## Sr₈Ni₇H₂₄ in I4/mmm
r2SCAN results
contrast of the reflectance between polarisations at 555 nm: 0 points